First-principles data

At the vdW-DF level, CoFe₆Ni (Amm2, no. 38) (+0.5% biaxial strain parallel to (001)) shows a density of electronic states g(E) within roughly 0.2 eV on either side of the Fermi level of 0.928 states/eV per atom, a spin polarization around the Fermi energy of -42.28 % and a highest spin magnetic moment among all atomic sites of 2.548 Bohr magnetons.
According to HSE06@PBE, Ge4SSe3 (Pm) (-0.75% uniaxial strain along [010]) (remark: doubtful: the step to a band edge, which was taken from another method's bands, may not hold here) has a computed lowest direct bandgap of 1.488 eV.